Computed values

rev-vdW-DF2 gives the reaction Al(CH3)2(Cp)* → Al(CH3)2* + (Cp)* on Al-terminated NiAl(100) (remark: this method missed its lab check; no saddle was found on the path) an apparent activation energy along the proposed path, relative to the reactant in the gas phase of -2.52 eV. optB88-vdW//rev-vdW-DF2 predicts that the Ni(CH₂CHCH₂)₂* → Ni(CH₂CHCH₂)* + CH₂CHCH₂* step on a mixed Ni/Si-terminated NiSi(111) slab carrying 2.6 co-adsorbed N(CH₃)₂ per nm² (1.16 nm² cell) (remark: the same calculation in rev-vdW-DF2 missed its lab check on clean surfaces' barriers; the layer rearranges into a higher form than its reference, and a lower one may exist; any barrier to entering the layer is left out; no saddle was found on the path) has an apparent activation energy along the proposed path, relative to the reactant in the gas phase of -1.28 eV. optB88-vdW//rev-vdW-DF2 predicts that SiH₂I₂(ads) → SiH₂I(ads) + I(ads) on the Mo(110) surface (remark: the same calculation in rev-vdW-DF2 missed its lab check; it probably has a faster way to split; no saddle, as the path falls straight to the products; a reactant or product has no intact minimum; further bonds break past the saddle) has an apparent activation energy along the proposed path, relative to the reactant in the gas phase of -0.79 eV. RPBE//rev-vdW-DF2 gives NbBr₅* → NbBr₄* + Br* on Si-terminated NbSi₂(101̄2) with 6.5 Br nm⁻² preadsorbed (1.53 nm² cell) (remark: the surface itself rearranges; the barrier may be far too high, as the top wasn't joined to the reactant; any barrier to entering the layer is left out; no saddle, as the path falls straight to the products) an apparent activation energy along the proposed path, relative to the reactant in the gas phase of 1.13 eV. r2SCAN+rVV10//rev-vdW-DF2 gives cleavage of IrCl(CO)₃* into Ir(CO)₃* and Cl* on IrAl(110) with Al/Ir termination and 5.9 preadsorbed Cl per nm² (1.02 nm² cell) (remark: the same calculation in rev-vdW-DF2 missed its lab check on clean surfaces' barriers; the layer rearranges into a higher form than its reference, and a lower one may exist; the barrier may be far too high, as the top wasn't joined to the reactant; no saddle, as the path falls straight to the products) an apparent activation energy along the proposed path, relative to the reactant in the gas phase of -1.83 eV.